At the r²SCAN+U+rVV10 level, the (130) CsMoO7Re surface (Cc) (remark: perhaps lowered by a distortion) shows a specific surface energy of 0.33 J/m^2.
According to r²SCAN, the (20-21) Al2FeOs2Sc surface (P-3m1) has a specific surface energy of 2.25 J/m^2.
At the r²SCAN level, the (121) surface of vysotskite (palladium sulfide) shows a specific surface energy of 0.88 J/m^2.
According to r²SCAN, the (0001) N16Ta3W8 surface (P-3m1) has a specific surface energy of 0.05 J/m^2.
At the r²SCAN level, the (001) Mn3N surface (Pmma) shows a specific surface energy of 1.01 J/m^2.
According to PBEsol, the (0001) surface of Zr5CSb3 (P63/mcm) has a specific surface energy of 1.50 J/m^2.
According to r²SCAN, the (331) Ca2H6Rh surface (Fm-3m) has a specific surface energy of 0.78 J/m^2.
At the r²SCAN level, the (02-21) C3In2N6 surface (R-3c) shows a specific surface energy of 0.63 J/m^2.
At the r²SCAN level, the (010) BaCaO4Si surface (Pnma) shows a specific surface energy of 1.00 J/m^2.
At the r²SCAN level, the (010) surface of Ga2SiO5 (Pnnm) shows a specific surface energy of 0.44 J/m^2.
According to r²SCAN+D4, the (01-18) Sb8Te3 surface (R-3m) has a specific surface energy of 0.43 J/m^2.
According to r²SCAN, the (20-1) surface of Dy5AsS5 (C2/m) has a specific surface energy of 0.68 J/m^2.
According to r²SCAN, the (212) surface of ZrZnAl2 (P4/mmm) has a specific surface energy of 1.82 J/m^2.
According to r²SCAN, the (110) alpha-molybdenum disilicide surface (I4/mmm) has a specific surface energy of 2.30 J/m^2.
At the r²SCAN level, the (11-1) sodium pyrosulfate surface (C2) shows a specific surface energy of 0.22 J/m^2.
According to r²SCAN, the (10-11) NiZn2 surface (P-62m) (spin-unpolarized) has a specific surface energy of 1.40 J/m^2.
According to r²SCAN, the (001) Cd2GeS4 surface (I-4) (alternative termination) has a specific surface energy of 0.79 J/m^2.
At the r²SCAN level, the (201) surface of chrysoberyl (beryllium aluminate) shows a specific surface energy of 2.03 J/m^2.
According to r²SCAN, the (211) BaLa2O4 surface (Fd-3m) (remark: may be polar) has a specific surface energy of 0.93 J/m^2.
According to r²SCAN, the (311) surface of Lu6Nb2C7 (Fm-3m) has a specific surface energy of 1.72 J/m^2.
At the r²SCAN+rVV10 level, the (103) As2Mg4O surface (I4/mmm) shows a specific surface energy of 1.06 J/m^2.
At the r²SCAN level, the (101) surface of Be2GaGeSiN5 (C2221) shows a specific surface energy of 2.35 J/m^2.
At the r²SCAN level, the (102) B2Ca2O10PbY2 surface (P21/c) shows a specific surface energy of 1.02 J/m^2.
According to r²SCAN, the (310) Al6Ba4O12Te surface (I-43m) (remark: perhaps lowered by a distortion) has a specific surface energy of 1.26 J/m^2.